{"formula": "complex of one oxygen vacancy and 2 hydrogen atoms near the interface of amorphous SiO₂ with the β-Ga₂O₃(2̄01) substrate", "case": "1.0 Å from interface 1 on the β-Ga₂O₃ side", "xc": "DFT-r2SCAN", "remark": "one site in one model; a metastable level in HSE06; the same calculation in HSE06 missed its lab check", "thermodynamic transition level ε(+1/0) relative to the β-Ga₂O₃ VBM [eV]": 2.51}